Computed values

At the PBEsol+SOC level, tetragonal RuCeAsO(101) (P4/nmm, tetragonal) (d$_{slab}$ = 7.2 Å) shows a magnetic moment of 0.08 μB/atom.
According to r2SCAN+rVV10, monoclinic TiCsSe$_2$ (C2/c, monoclinic) has a magnetic moment of 0.25 μB/atom.
At the HISS level, rhombohedral Cu$_2$AgNi(11$\bar{2}$0) (R3m, rhombohedral) (d$_{slab}$ = 5.3 Å) shows a magnetic moment of 0.24 μB/atom.
According to LDA+U, rhombohedral AlCuF$_6$(11$\bar{2}$0) (R$\bar{3}$, rhombohedral) (d$_{slab}$ = 9.7 Å) has a magnetic moment of 0.12 μB/atom.
At the PBEsol level, the (010) surface of VPd5 (Cmmm) (5.7 Å film) shows a magnetic moment of 0.07 μB/atom.
According to HSE06, monoclinic VAgBaTe$_3$(001) (P2$_1$/m, monoclinic) (d$_{slab}$ = 9.5 Å) has a magnetic moment of 0.33 μB/atom.
At the HSE12s level, cubic Ga$_{12}$Mn(001) (Im$\bar{3}$, cubic) (d$_{slab}$ = 3.7 Å) shows a magnetic moment of 0.34 μB/atom.
At the r2SCAN level, trigonal CuNi$_3$Co$_2$(0001) (P$\bar{3}$m1, trigonal) (d$_{slab}$ = 6.1 Å) shows a magnetic moment of 1.02 μB/atom.
At the BEEF-vdW level, tetragonal CoAgCuCa$_2$O$_2$S$_2$ (I$\bar{4}$m2, tetragonal) shows a magnetic moment of 0.19 μB/atom.
According to HSE06, tetragonal VGeO$_4$ (I4$_1$md, tetragonal) has a magnetic moment of 0.17 μB/atom.
According to PBEsol, tetragonal Fe$_8$N(101) (I4/mmm, tetragonal) (d$_{slab}$ = 4.1 Å) has a magnetic moment of 2.13 μB/atom.
At the PBEsol level, the (101) surface of MnAu4Ag (P4/mmm) (9.4 Å film) (remark: not the ground state) shows a magnetic moment of 0.69 μB/atom.